Calculated properties

1. Ti2Pt3Cu3 [R32], Zn substituting for Pt, 1 in 12: PET-OMAD-S (machine-learned potential) energy of substitution 0.9 eV
2. LaY$_2$In$_3$Te$_6$ [C2/m], Bi incorporated on the Te sublattice (Bi$_{\mathrm{Te}}$) (site 2 of 2), 1 of 18 replaced: r2SCAN energy of substitution 1.7 eV